HfTi2Ni9 in P63/mmc by r²SCAN -> ρ 9.42 g/cm3, energy above the convex hull of competing phases 17 meV per atom, atomization energy per atom 5.26 eV atom⁻¹, DOS(EF) 0.26 per eV per atom